Calculated properties

monoclinic HfO2 (P21/c), Ir on Hf's site, net spin 1 μB at charge -2 and 0 μB at charge -3 | DFT-r2SCAN (remark: one charge is never the lowest (negative U); such energies were too low in their lab check) | vertical emission energy if radiative (electron capture at charge -2) 0.42 eV | vertical photoionization energy (electron release from charge -3) 2.13 eV